First-principles data

BiSb3Se2Te4 [Cm], ultrathin sheet, 1-layer by DFT (LDA) → ionisation energy 5.24 eV
(110) GeSiO4 surface [I41md], t_film = 4.3 Å by PBE+D3 → calculated smallest valence-to-conduction band gap at the same k-point 3.127 eV
InAlCO [P3m1], (11-20) surface, 8.5 Å film by DFT-PBE → density of states N(E) averaged over approximately E_F ± 0.2 eV 0.151 states/eV per atom
Hf5ZrN8 (hafnium zirconium nitride) [R-3m] by DFT-PBEsol → D_calc 9.977 g cm⁻³, average nearest-neighbor distance ⟨d_NN⟩ 2.101 Å, cell length a 6.358 Å, cell length c 15.63 Å, average distance between Hf and its 4 nearest neighbours 2.134 Å, average distance between Zr and its 4 nearest neighbours 2.196 Å